CaMg<sub>2</sub>PtAl<sub>3</sub>Ge<sub>2</sub> (Amm2, No. 38) was studied in DFT (r2SCAN), where its C<sub>abs</sub>/V of a small sphere in water (400–700 nm) equals 10 μm²/μm³ and its C<sub>abs</sub>/V of a small sphere in water (700–1350 nm) equals 4.3 μm²/μm³.
Within r2SCAN+rVV10, C<sub>18</sub>H<sub>28</sub>FeN<sub>14</sub>O<sub>2</sub>Se<sub>2</sub> (P-1, No. 2) is found to have a single-crystal elastic constant C24 of -1.4 GPa, a single-crystal elastic constant C25 of -1.5 GPa, a single-crystal elastic constant C26 of -1.0 GPa, a single-crystal elastic constant C34 of 1.6 GPa, a single-crystal elastic constant C35 of -5.0 GPa and a single-crystal elastic constant C36 of 6.5 GPa.
Within r2SCAN+rVV10, PbCdOF<sub>2</sub> (Cmcm, No. 63) is found to have an absolute value of the nuclear quadrupole coupling constant of oxygen of 1.06 MHz, a max. NQR freq. (O) of 0.301 MHz, an EFG V<sub>zz</sub> (F) of -1.60 ×10²¹ V/m² and a η<sub>Q</sub>(F) of 0.41.
HoErO<sub>2</sub>(CN<sub>2</sub>) (P3m1, No. 156) was studied in DFT (r2SCAN), where its hole effective mass in the ab plane equals 2.6 m₀ and its m<sub>h</sub>* (∥ c) equals 3.6 m₀.